DFT results

[HISS] monoclinic HfO2, (Sc_Hf–H_i) defect complex, spin magnetic moments of 1 and 0 μB in charge states +1 and 0, respectively (remark: from an extrapolated curve; such values missed their lab check): relaxation energy (charge +1, from the geometry of charge 0) = 1.34 eV, Huang Rhys factor (charge +1, from the geometry of charge 0) = 43
[PBEsol] NiSi2 (Fm-3m), As on Si's site next to a vacancy of Si, in the lowest form on its migration path (remark: not checked against measurements): relaxation volume = -5.6 Å³
[transition-state theory on rev-vdW-DF2//r²SCAN+rVV10 (no better than guessing on published processes)] bare Co(0001) versus amorphous SiO2 with 4.1 OH per nm², initial uptake of tricarbonyl(trimethylenemethane)ruthenium after the inhibitor acetylacetone (enol) (100 Pa; a layer with a one-molecule gap in each cell wherever it stays), precursor at 10 Pa (remark: this method missed its lab check on sticking probabilities; first steps on ideal surfaces, not a film's selectivity; one patch of a glass that a learned potential made; the reference surface relaxed to a lower form; the slab has a lower form; this approach missed its lab check on selectivity; uptake on Co(0001) may be too high): log10 of the uptake rate on Co(0001) over that on SiO2 (150 °C) = 8.7
[r²SCAN+rVV10] unsupported 9-cation-layer slab model of the (10-10) surface of α-Al2O3 (corundum, R-3c), clean slab, indexed to a 4.8 × 4.8 × 13.0 Å bulk cell (remark: not checked against measurements): spacing between cation layers 1 and 2 (counted from the surface, mean of both faces) = 1.377 Å, spacing between cation layers 2 and 3 (counted from the surface, mean of both faces) = 1.466 Å, spacing between cation layers 3 and 4 (counted from the surface, mean of both faces) = 1.333 Å, spacing between cation layers 4 and 5 (counted from the surface, mean of both faces) = 1.390 Å
[HSE06 on r²SCAN+rVV10 geometries] a free-standing (101) film of 8 cation layers cut from non-polar orthorhombic (Pbcn) Hf0.5Zr0.5O2, indexed on a 4.9 × 5.7 × 5.2 Å cell, Hf and Zr in alternate planes, bare (remark: not checked against measurements): energy of the crystal that it was cut from relative to the bulk monoclinic (P21/c) phase = 84.1 meV per cation
[r²SCAN] Σ7(321)[-111] symmetric tilt GB of CsCl-type NiAl with Cl replacing Al, GB solute coverage = 1.09 atoms nm⁻²: shortest Cl-Ni distance = 2.22 Å, shortest Cl-Al distance = 2.40 Å, Bader charge of the Cl solute = -0.78 e, expansion normal to the boundary, relative to the clean one = 0.11 Å
[r²SCAN + Boltzmann transport] fully lithiated graphite (LiC6) (remark: this method missed its lab check): phonon-limited resistivity at 373 K (along a) = 3.63 μΩ cm, phonon-limited resistivity at 373 K (along c) = 27.5 μΩ cm, phonon-limited resistivity at 373 K (averaged over directions) = 5.11 μΩ cm
[r²SCAN on r²SCAN+rVV10 geometries] (0001) surface of 4H-SiC with every top-layer Si atom terminated by a single OH, Br atom (bonded to Hf; accepting an H bond from O; one of 4 alike) of intact adsorbed HfBr4, adsorbate coverage of 1.02 per nm² (remark: an idealized termination): Bader charge of Br (ground state) = -0.59 e, Bader charge of Br (with the core hole, counting its charge) = 0.09 e, adsorbate's gain of Bader electrons with the core hole (which overstates the charge transfer) = 0.15, range of the initial-state Br 3d5/2 shifts over the like atoms (highest less lowest) = 0.06 eV